First-principles data

crystal, space group, system, functional, rigid separation energy (at a rigid opening of 0.25 Å) [J/m²], rigid separation energy (at a rigid opening of 0.45 Å) [J/m²], rigid separation energy (at a rigid opening of 0.65 Å) [J/m²], rigid separation energy (at a rigid opening of 0.9 Å) [J/m²], rigid separation energy (at a rigid opening of 1.4 Å) [J/m²], rigid separation energy (at a rigid opening of 2.2 Å) [J/m²]
copper (Cu), No. 225, "(111) cleavage through a layer of substitutional Al on Cu sites, 9.04 Al per nm² or 1 per 2 primitive cells of the plane, neutral cell, cut between atomic planes 2.06 Å apart", r2SCAN meta-GGA, 0.261, 0.652, 1.060, 1.504, 2.118, 2.552